InGaZnO₄ (amorphous), O atom (bonded to 1 In, 2 Ga and 1 Zn; 2.85 Å from the defect) at an O vacancy holding one H (charge -1; as H on metal; the missing O was bonded to 2 In, 1 Ga and 1 Zn; nearest metals In at 1.8 Å, Zn at 1.9 Å, Ga at 2.3 Å, In at 2.6 Å and Zn at 3.0 Å) by LAK on r2SCAN geometries (remark: such values missed their lab check; a learned potential made the glass; it may ionize in a larger cell; metals trap two of the electrons, and in HSE06 such forms are almost never as stable as charge +1) -> nuclear quadrupole coupling constant C_Q of ¹⁷O -2.69 MHz
a-In–Ga–Zn–O with cation ratio In:Ga:Zn = 2:3:1, O atom (bonded to 2 In, 1 Ga and 1 Zn; 3.59 Å from the defect) at interstitial H (charge -1; as a hydroxyl; nearest metals Ga at 2.6 Å, Ga at 2.6 Å, Ga at 2.8 Å, Ga at 3.4 Å and Zn at 3.4 Å) by LAK on r2SCAN geometries (remark: such values missed their lab check; a learned potential made the glass; it may ionize in a larger cell; metals trap two of the electrons, and in HSE06 such forms are almost never as stable as charge +1) -> nuclear quadrupole coupling constant C_Q of ¹⁷O -2.54 MHz